intermetallic Fe5Co3 in I4/mmm, (100) surface, 9.9-Å-thick slab; DFT (PBEsol); total magnetic moment per atom 2.3 Bohr magnetons per atom
intermetallic MgInSnBi in P4mm, (110) surface, 12.2-Å-thick slab; DFT-LDA; density of electronic states g(E) within roughly 0.2 eV on either side of the Fermi level 0.469 states/eV per atom